Simulation summary

According to rev-vdW-DF2//r2SCAN+rVV10, the removal of one surface atom as NH3(g) on rearranged form of amorphous Si3N4 with NH2 and NH, after adsorbing 3.4 HCl per nm² (1.16 nm² cell) (remark: not checked against measurements; a rebuilt layer, which a real surface needn't reach; an upper bound; one patch of a glass that a learned potential made) has an energy required for removal at the least strongly held site found, any ligands being taken from the surface of 0.76 eV.
According to LDA, polar orthorhombic (Pca21) Hf₀.₅Zr₀.₅O₂ with Ni on 6.25% of the cation sites and compensating vacancies on 3.12% of the O sites (zero external stress, one Hf₁₅Zr₁₅Ni₂O₆₂ SQS supercell, one domain, index 1 for the long axis and 3 for the polar axis, pointing along P relative to fluorite) (remark: not checked against measurements; the gap is narrow, which makes responses unsure) has a piezoelectric tensor element e33 of -0.96 C/m2, a piezoelectric tensor element e31 of -0.39 C/m2, a piezoelectric tensor element e32 of -1.10 C/m2, a piezoelectric tensor element e15 of 0.04 C/m2 and a piezoelectric tensor element e24 of 0.75 C/m2.
According to r2SCAN+rVV10, one Au atom on freestanding single-layer graphene hosting a DV(555-777) defect (at the saddle point for penetration through the sheet) (remark: the spin state depends on the k-mesh) has a Hirshfeld spin moment of Au of 0.08 μ_B and a M_tot of 1 μ_B.
At the transition-state theory on rev-vdW-DF2//r2SCAN+rVV10 level, the reaction O-H* + MoO2Cl2 → O-MoO2Cl* + HCl at a full inhibitor layer of ethanol (bound by EtOH + OH* → C2H5O* + H2O; 3.4 per nm²), less one molecule per cell, on non-crystalline SiO₂ with 4.1 surface OH groups per square nanometer (surface cell area 1.45 nm², p = 10 Pa) (remark: not checked against measurements; one patch of a glass that a learned potential made; the slab has a lower form; with estimated vibrations) shows an Arrhenius activation energy at 400 °C, relative to the adsorbed state of 0.68 eV, a log10 of the forward rate constant from the adsorbed state (s⁻¹) at 400 °C of 8.2, a log10(k_rev/s⁻¹) at 400 °C of 9.0, an Arrhenius activation energy of the gaseous product's desorption step, 400 °C of 0.37 eV, a log10(k_des/s⁻¹) of the gaseous product at 400 °C of 12.4 and a log10 of the reactive uptake coefficient at 400 °C of -5.2.
According to HSE06 + one-dimensional multiphonon theory, a P_O center in InGaZnO₄ (indium gallium zinc oxide) in #10 (with an ordered cation distribution, O site with local environment 2 Ga + 2 Zn, mean neighbour distance 2.03 Å, net spin moment 1 μB when the charge is 0 and 0 μB when it is -1, in a metastable geometry when it is -1) (remark: one charge is never the lowest (negative U); other routes probably dominate; such values missed their lab check badly, and real capture can be far faster) has a direct multiphonon-emission cross section for valence-band hole capture at room temperature, q = -1 of 7.1e-22 cm², a direct multiphonon-emission cross section for valence-band hole capture at 150 K, q = -1 of 6.2e-23 cm², a direct multiphonon-emission cross section for valence-band hole capture at 450 K, q = -1 of 7.7e-21 cm², a nonradiative hole capture coefficient at room temperature, direct multiphonon emission, for a centre initially in charge state -1 of 5.7e-15 cm³/s and an apparent activation energy E_σ for hole capture at charge -1, from the cross-section near 300 K of 0.13 eV.
According to RPBE//r2SCAN+rVV10, the removal of one surface atom as Ge(g) on clean p(2×2)-reconstructed Ge(100) surface with asymmetric (buckled) dimers after uptake of 12.5 O atoms/nm² (surface area of 1.28 nm² per cell) (remark: not checked against measurements; a rebuilt layer, which a real surface needn't reach; an upper bound) has an energy required for removal at the least strongly held site found, any ligands being taken from the surface of 4.77 eV.
According to PBE0-D4//rev-vdW-DF2, the sublimation Hf2(C6H18N4Si)2(NMe2)4(s) → Hf2(C6H18N4Si)2(NMe2)4(g) (C6H18N4Si has SMILES CN(C)[Si]([N-2])(N(C)C)N(C)C) (crystalline molecular solid, P21/c symmetry, primitive-cell Z = 2) (remark: the same calculation in rev-vdW-DF2 missed its lab check on differences between like compounds) has a static sublimation energy without vibrational contributions of 147.9 kJ mol⁻¹, a Δ_subH at 298 K of 144.4 kJ mol⁻¹ and a ΔE_disp (D4 part of the static sublimation energy) of 176.2 kJ mol⁻¹.
According to DD-r2SCAN, an In_Zr center in monoclinic zirconium oxide (μ_tot(q = 0) = 1 μB, μ_tot(q = -1) = 0 μB) (remark: the same atoms are lower as another defect; the host also self-traps holes; from an extrapolated curve; such barriers missed their lab check, and real ones can be far lower) has an E_b,p (classical, CC diagram, q = -1 before capture) of 0.00 eV and a nonradiative hole capture barrier in the Marcus approximation, charge state -1 before capture of 0.02 eV.
According to RPBE//rev-vdW-DF2, the dissociation of adsorbed SiF into adsorbed F and Si on Ru(0001) has an E_a from the adsorbed reactant of 1.88 eV.
According to ωB97M-V/SMD//B3LYP-D4, aqueous-phase scission of the yttrium–oxygen bond in Y(OH)F(H₂O)-OY(OH)₂(H₂O) (a molecular model for Y₂O₃) by the OH⁻ ion (hydrolysis reaction, 3 additional explicit waters, etchant concentration 1 mol/L) (remark: this method missed its lab check; the metal has fewer neighbors than in many solids, so may react far more easily than its film; the metal may hold too few waters; ωB97M-V's barriers on metals are below measured ones; forms with a further bridge, which can be much lower, were left out) has an effective activation Gibbs energy at 25 °C (maximum rise above the lowest preceding minimum, reactants included) of 42.0 kJ mol⁻¹ and a per-bond log10 TST rate (rate in s⁻¹) for 1 M etchant at T = 25 °C of 5.4.
According to r2SCAN+rVV10, polar orthorhombic (Pca21) ZrO₂ with Dy on 12.5% of the cation sites and compensating vacancies on 3.12% of the O sites (σ = 0, single SQS configuration, Zr₂₈Dy₄O₆₂) (remark: a more distorted form of the stress-free polar phase is lower) has an effective coordination number of Dy of 6.8, a mean Dy bond length of 2.307 angstrom, an effective coordination number of Zr of 6.5, a mean Zr bond length of 2.137 angstrom, an effective coordination number of O of 3.3 and a mean O bond length of 2.149 angstrom.
According to PBEsol with spin-orbit coupling, 1L-NbOCl₂ in the NbOI₂-type phase (polar input structure, geometry optimized) (remark: not checked against measurements) has an E_VBM(S) − E_vac (top side) of -5.929 eV and an E_CBM(Y) − E_vac (top side) of -5.160 eV.